1. pristine Cu(111) against a methylated amorphous SiO$_{2}$ model of SiOCH bearing 2.8 Si-CH$_{3}$ and 1.4 OH groups per nm², initial uptake of bis(ethylcyclopentadienyl)ruthenium after the inhibitor 1,3-dimethylimidazol-2-ylidene (100 Pa; a layer with a one-molecule gap in each cell wherever it stays), precursor at 10 Pa: transition-state theory on optB88-vdW//r2SCAN+rVV10 (no better than guessing on published processes) (remark: r2SCAN+rVV10 missed its lab check on sticking probabilities; first steps on ideal surfaces, not a film's selectivity; one patch of a glass that a learned potential made; the slab may have a lower form; this approach missed its lab check on selectivity; uptake on Cu(111) is rough; uptake on SiOCH may be too high) log10 of the uptake rate on Cu(111) over that on SiOCH (250 °C) 2.9, log10 of the uptake rate on Cu(111) over that on SiOCH (350 °C) 1.7